Computed values

Crystal, Case, Functional, Remark, Result
amorphous Ga2O3, "Ga atom (bonded to 5 O; to 4 O without the defect; 3.41 Å from the defect) at an O vacancy (charge +2; the missing O was bonded to 3 Ga; nearest metals Ga at 1.8 Å, Ga at 2.1 Å, Ga at 2.4 Å, Ga at 2.8 Å and Ga at 3.3 Å)", r²SCAN, such values missed their lab check; a learned potential made the glass; the structure isn't a minimum in HSE06; includes a lasting rearrangement of the glass, ⁷¹Ga NMR quadrupolar coupling parameter C_Q -18.2 MHz; asymmetry parameter η of the electric field gradient tensor 0.56
amorphous gallium zinc oxide with an atomic Ga:Zn ratio of 5:1, "Ga atom (bonded to 4 O at 1.81 to 2.02 Å), defect-free, melt-quenched sample 8", HSE06 on r2SCAN geometries, such values missed their lab check; a learned potential made the glass, ⁷¹Ga NMR quadrupolar coupling parameter C_Q 40.1 MHz